Calculated properties

crystal & measured & functional & theoretical band gap [eV] \\
\hline
gamma-MoC & MoC (NaCl type, Fm-3m): band gap = 0 eV (a metal, no gap) & r2SCAN & 0.0 \\